DFT results

compound	symmetry	functional	result
Fe3Al2Ge	P63/mmc	r2SCAN meta-GGA	nearest-neighbour spacing d(Fe–Fe) 2.36 angstrom; minimum Fe–Ge interatomic distance 2.39 angstrom; minimum Fe–Al interatomic distance 2.74 angstrom
C₇H₃N₃O₄	Pbcn	r2SCAN+rVV10	energy spacing of the two uppermost valence bands 0.00 eV
C₁₅H₁₄ClCuN₃O₆	P-1	r2SCAN+rVV10	mean Bader effective charge Q_B of N -0.29 e; mean Bader effective charge Q_B of H 0.16 e; mean Bader effective charge Q_B of Cu 1.23 e; mean Bader effective charge Q_B of C 0.20 e; mean Bader effective charge Q_B of O -0.88 e; mean Bader effective charge Q_B of Cl -0.26 e
Mg₄MnS₅	C2/m	r2SCAN meta-GGA	C46 2.0 GPa
PtV₃O₉	C2/c	r2SCAN meta-GGA	net magnetization 0.057 T; spin polarization at E_F 55 %
Sr₂YPuO₆	P2₁/c	r2SCAN shifted to the HSE06 gap	refractive index n for 589 nm light polarised at 51° to the c axis 2.00; refractive index along the b axis at 589 nm 2.01; n (λ = 589 nm, E at 16° to a) 2.01
WMoSeS₃	P-6m2	r2SCAN+rVV10	minimum Mo–S interatomic distance 2.41 angstrom; minimum W–S interatomic distance 2.41 angstrom; minimum Mo–Se interatomic distance 2.51 angstrom
Co₂VSe₄	C2/m	r2SCAN meta-GGA	minimum Co–Se interatomic distance 2.38 angstrom; minimum V–Se interatomic distance 2.54 angstrom